{"formula": "pair of neutral Rb and Xe atoms in vacuum", "case": "zero of energy at infinitely separated atoms, lowest electronic state obtained", "xc": "scalar-relativistic CCSD(T)", "remark": "not checked against measurements", "interaction potential at an internuclear distance of 4 Å [eV]": 0.037}